compound, symmetry, method, result, expt.
MnV2Se2S2, C2/m, r2SCAN, μ_0M_s 0.090 T, -
MgNi2O4, I41/a, r²SCAN+U, μ_0M_s 0.34 T, -
InNbF5, Imma, r²SCAN+rVV10, μ_0M_s 0.093 T, -
Ag2Mg2F7, Fd-3m, r2SCAN, μ_0M_s 0.086 T; Fermi-level spin polarization -100 %, -
BiNi2O4, Fd-3m, r2SCAN, μ_0M_s 0.43 T; Fermi-level spin polarization 21 %, -
Gd3(SeO3)4F, P63mc, r2SCAN, μ_0M_s 0.75 T, -
Heusler Co2MnGe, -, r2SCAN, μ_0M_s 1.27 T; Fermi-level spin polarization 80 %, saturation magnetisation 1.307 T (bulk)
ZrMoO4, I41/amd, r²SCAN+U, μ_0M_s 0.37 T, -